First-principles data

## rhombohedral Cs4RbCuSb2 (cesium rubidium copper antimonide) in R-3m
HSE06 results
calculated band gap: 1.38 eV

## hexagonal Mn-Au-Zn compound MnAuZn4 in P6/mmm
r2SCAN results
interband ε2 (0.5 eV): 73
interband ε2 (0.75 eV): 54
interband ε2 (1 eV): 40
interband ε2 (1.25 eV): 32
interband ε2 (1.5 eV): 28
interband ε2 (2 eV): 24

## MgMnGa4Se8 in P-4
r2SCAN+rVV10 results
elastic constant (C16): 1.7 GPa

## tetragonal PaWO4 (protactinium tungsten oxide) in I-4m2
r2SCAN+U results
electrons per atom (filled shells, Pa 6d): 1.5
band centre from the valence band top (filled shells, Pa 6d): -5.52 eV
electrons per atom (filled shells, Pa 5f): 1.5
band centre from the valence band top (filled shells, Pa 5f): -3.70 eV
electrons per atom (filled shells, W 5d): 3.9
band centre from the valence band top (filled shells, W 5d): -2.90 eV

## monoclinic NaPdCl4 (sodium palladium chloride) in P21/c
r2SCAN+rVV10 results
electron mass within layers: 30 m_e
electron density of states mass: 10 m_e
effective density of conduction states at 300 K: 8.4e+20 per cm³
distance to the next conduction band of its spin: 0.00 eV
hole mass: 17 m_e
hole mass within layers: 18 m_e

## tetragonal CaNi4Si2 (calcium nickel silicide) in I4/mcm
r2SCAN results
electrons per atom (filled shells, Ni 3d): 8.9
band centre from the Fermi level (filled shells, Ni 3d): -2.09 eV
electrons per atom (filled shells, Si 3p): 3.3
band centre from the Fermi level (filled shells, Si 3p): -4.02 eV

## Ba3Au2P4 in C2/m
r2SCAN+rVV10 results
formation energy: -0.94 eV per atom

## PdTi3S6 in P-31c
r2SCAN results
states at the Fermi level: 0.29 per eV per atom

## monoclinic Au2S2Sb in C2/m
r2SCAN+rVV10 results
electron mass (at 7° from a): 0.13 m_e
electron mass (at 7° from the normal to the ab plane): 0.49 m_e
electron mass (along b): 21 m_e

## B20 GeRu in P213
r2SCAN shifted to the HSE06 gap results
refractive index at long wavelengths: 5.66
electronic permittivity: 32.0
refractive index at 589 nm: 5.26
onset of direct absorption at 1 per μm: 0.70 eV
calculated onset above band gap: 0.09 eV
onset of direct absorption at 10 per μm: 0.70 eV

## monoclinic Cs2TlYCl6 (cesium thallium yttrium chloride) in P21/c
r2SCAN+rVV10 shifted to the HSE06 gap results
refractive index at 589 nm (at 10° from a): 1.76
refractive index at 589 nm (at 44° from c): 1.76
refractive index at 589 nm (along b): 1.77

## tetragonal Hf-In compound Hf3In in I4/mmm
r2SCAN results
absorption of a small sphere in water (400 to 700 nm): 15 μm²/μm³
absorption of a small sphere in water (700 to 1350 nm): 5.1 μm²/μm³